First-principles data

Within PBEsol, interstitial O in a stack of orthorhombic Hf0.5Zr0.5O2 between W(001) electrodes with 6.0 more O per nm² (in the electrode's outer plane at interface 2, 7.5×10¹³ per cm²) (remark: one site in one model; includes a wider rearrangement of the stack; not checked against measurements) is found to have a formation energy with EF at the electrode Fermi level, relative to O2 molecules of -3.40 eV. interstitial N in a stack of orthorhombic Hf0.5Zr0.5O2 between TiN(111) electrodes (1.4 Å from the electrode's outer plane at interface 1, 6.3×10¹³ per cm²) was studied in PBEsol (remark: one site in one model; not checked against measurements), where its formation energy with EF at the electrode Fermi level, relative to N2 molecules equals -3.75 eV. Within HSE06, a Mo vacancy in a stack of amorphous Al2O3 between Mo(110) electrodes with 6.2 more O per nm² (in the electrode's outer plane at interface 1, at a site bonded to 6 Mo + 3 O, 8.9×10¹³ per cm²) (remark: one site in one model; a hybrid's energy for a metal is a doubtful reference; not checked against measurements) is found to have a formation energy at the electrode's Fermi level (against bcc Mo) of 1.37 eV. Within r²SCAN, O_i in a supercell of m-HfO2(001) between TaN(001) electrode slabs (3.4 Å inside the electrode from interface 1, 7.5×10¹³ per cm²) (remark: one site in one model; includes a wider rearrangement of the stack; not checked against measurements) is found to have a formation energy with EF at the electrode Fermi level, relative to O2 molecules of -2.30 eV. Within HSE06, H-substituted O site in an a-HfO2 stack with TiN(001) electrodes on both sides and 5.2 more O per square nanometre (9.5 Å from the electrode's outer plane at interface 1, in the amorphous HfO2, at a site bonded to 4 Hf, 8.6×10¹³ per cm²) (remark: one site in one model; includes a wider rearrangement of the stack; not checked against measurements) is found to have an E_f at the electrode's EF (H2 and O2 molecule references) of 4.11 eV. the O vacancy in TiN(001)/a-Al2O3/TiN(001) (5.3 Å from the electrode's outer plane at interface 2, in the amorphous Al2O3, at a site bonded to 3 Al, 8.6×10¹³ per cm²) was studied in r²SCAN (remark: one site in one model; not checked against measurements), where its formation energy with EF at the electrode Fermi level, relative to O2 molecules equals 6.04 eV, its scavenging reaction energy, this site's O to an inner N site of the electrode with the N pushed interface-ward or into the interface, negative if favorable equals 6.74 eV, its energy cost of moving oxygen from this site into an existing nitrogen vacancy in the electrode (negative when favourable) equals 1.43 eV and its energy change on moving this site's O atom to the closer interface (negative if energetically favorable) equals 1.64 eV. Within HSE06, O replacing N in the TiN(001)/m-ZrO2(010)/TiN(001) MIM stack (in the electrode's outer plane at interface 1, at a site bonded to 5 Ti, 9.2×10¹³ per cm²) (remark: one site in one model; not checked against measurements) is found to have an E_f at the electrode's EF (O2 and N2 molecule references) of -2.15 eV. Within r²SCAN, an O vacancy in a stack of amorphous SiO2 between Ru(0001) electrodes with 1.1 more O per nm² (3.8 Å from the electrode's outer plane at interface 1, in the amorphous SiO2, at a site bonded to 2 Si, 10.5×10¹³ per cm²) (remark: one site in one model; not checked against measurements) is found to have a formation energy with EF at the electrode Fermi level, relative to O2 molecules of 5.67 eV, an energy cost of moving oxygen from this site to an interstitial site deep in the electrode (negative when favourable) of 6.62 eV and an energy change on moving this site's O atom to the closer interface (negative if energetically favorable) of 2.47 eV. Within HSE06, interstitial O in a stack of monoclinic HfO2(010) between W(110) electrodes (1.7 Å from the electrode's outer plane at interface 1, 9.4×10¹³ per cm²) (remark: one site in one model; not checked against measurements) is found to have a formation energy with EF at the electrode Fermi level, relative to O2 molecules of -4.79 eV. an oxygen vacancy in a TaC(001)/m-HfO2(001)/TaC(001) electrode stack (4.6 Å from the electrode's outer plane at interface 1, in the monoclinic HfO2, at a site bonded to 3 Hf, 7.5×10¹³ per cm²) was studied in r²SCAN (remark: one site in one model; not checked against measurements), where its formation energy with EF at the electrode Fermi level, relative to O2 molecules equals 6.67 eV, its energy cost of moving oxygen from this site to an interstitial site deep in the electrode (negative when favourable) equals 7.88 eV, its energy cost of moving oxygen from this site into an existing carbon vacancy in the electrode (negative when favourable) equals 3.84 eV and its energy change on moving this site's O atom to the closer interface (negative if energetically favorable) equals 2.67 eV. O-vacancy defect in a sandwich of Ru(0001), amorphous Al2O3 and Ru(0001) (5.5 Å from the electrode's outer plane at interface 2, in the amorphous Al2O3, at a site bonded to 3 Al, 10.5×10¹³ per cm²) was studied in LAK (remark: one site in one model; includes a wider rearrangement of the stack; far spins add noise; not checked against measurements), where its formation energy with EF at the electrode Fermi level, relative to O2 molecules equals 5.34 eV, its energy cost of moving oxygen from this site to an interstitial site deep in the electrode (negative when favourable) equals 6.36 eV and its energy change on moving this site's O atom to the closer interface (negative if energetically favorable) equals 2.21 eV. Within HSE06, the La_Ti substitutional defect in the Ti3AlC(001)/m-HfO2(001)/Ti3AlC(001) heterostructure (in the electrode's outer plane at interface 1, at a site bonded to 4 Al + 1 C + 1 O, 7.5×10¹³ per cm²) (remark: one site in one model; run without spin; a hybrid's energy for a metal is a doubtful reference; not checked against measurements) is found to have an energy of formation with respect to double hexagonal close-packed lanthanum and hexagonal close-packed titanium, with the Fermi level set by the electrode of 0.65 eV.